Computed values

According to HSE06 on r²SCAN geometries, an O atom (bonded to 3 In and 1 Zn; 3.72 Å from the defect) at an O vacancy (charge +2; the missing O was bonded to 1 In, 1 Ga and 2 Zn; nearest metals Zn at 1.9 Å, Zn at 2.2 Å, Ga at 2.4 Å, In at 2.6 Å and Zn at 3.1 Å) in amorphous In-Ga-Zn-O (In:Ga:Zn = 5:1:6) (remark: such values missed their lab check; a learned potential made the glass) has a NQCC C_Q for ¹⁷O of 2.51 MHz.